[r2SCAN+rVV10] Fm-3m Al(100) on Fm-3m MgO(100): d_min (film–substrate) = 1.85 Å, interfacial dipole shift = 1.26 eV
[r2SCAN+rVV10] bcc V(100) on top of 4H SiC(10-10) (remark: this method failed a lab check: work of separation): work of separation = 4.56 J/m2
[r2SCAN+rVV10 with HSE06 band edges] hexagonal ZnO(10-10)/SiO2(110) (I-42d) junction: band offset VBM(ZnO) − VBM(SiO2) = 2.57 eV, band offset CBM(ZnO) − CBM(SiO2) = -2.73 eV
[r2SCAN+rVV10] CsCl-type HoHg(111) on top of hexagonal BN(0001): d_min (film–substrate) = 2.77 Å, interfacial dipole shift = 1.08 eV
[HSE06+SOC] Si0.125Ge0.875/Al0.75Ga0.25As on GaAs(110) (remark: this method failed a lab check: barrier for electrons): band offset CBM(Al0.75Ga0.25As) − CBM(Si0.125Ge0.875) = 0.173 eV
[r2SCAN+rVV10 with HSE06 band edges] cubic NaCl(110)/hexagonal InGaO3(11-20) junction, lattice match 2: band offset VBM(NaCl) − VBM(InGaO3) = -1.07 eV, band offset CBM(NaCl) − CBM(InGaO3) = 2.32 eV
[r2SCAN+rVV10] cubic PbTe(110) on top of hexagonal MnTe(11-20): work of separation = 0.439 J/m2, d_min (film–substrate) = 2.85 Å, interfacial dipole shift = -0.468 eV
[r2SCAN+rVV10 with HSE06 band edges] cubic ZnFe2O4(100)/cubic CrN(100) junction: band offset VBM(ZnFe2O4) − VBM(CrN) = -1.03 eV, band offset CBM(ZnFe2O4) − CBM(CrN) = 0.244 eV
[G0W0 with spin-orbit coupling] Ca3Hf3MgO12Zr [R3, #146]: computed energy gap = 7.36 eV
[r2SCAN+rVV10 with HSE06 band edges] Au(110)–PtS2 monolayer interface (remark: this method failed a lab check: a barrier's change between two contacts, against spectra): n-type barrier height = 0.835 eV, p-type barrier height = 1.82 eV
[r²SCAN] Ba7O24Pb4SrTi4 [R-3m, #166]: V/N = 14.1 Å^3/atom
[r2SCAN+rVV10] trigonal AlPO4(10-10) on top of rhombohedral MnTiO3(01-12), lattice match 2: work of separation = 0.994 J/m2, d_min (film–substrate) = 1.72 Å, interfacial dipole shift = 1.33 eV
[r2SCAN+rVV10] P63/mmc Ru(0001) on Fm-3m K2O(111) (remark: this method failed a lab check: work of separation): work of separation = 0.643 J/m2
[HSE06+SOC] Al0.125Ga0.875N/In0.3125Ga0.6875N on In0.045Ga0.955N(0001): band offset CBM(In0.3125Ga0.6875N) − CBM(Al0.125Ga0.875N) = -0.954 eV, computed band gap of Al0.125Ga0.875N = 3.40 eV
[r2SCAN with HSE06 band edges] Mg–CdSe(0001) interface (remark: this method failed a lab check: a barrier's change between two contacts on one III–V crystal; this method failed a lab check: a barrier's change between two nitrides or other such compounds on Si or Ge): n-type barrier height = -0.297 eV, p-type barrier height = 1.71 eV
[r2SCAN+rVV10] delafossite PtCoO2(0001) on top of cubic ZnS(111)B, lattice match 2: d_min (film–substrate) = 2.32 Å, interfacial dipole shift = -0.294 eV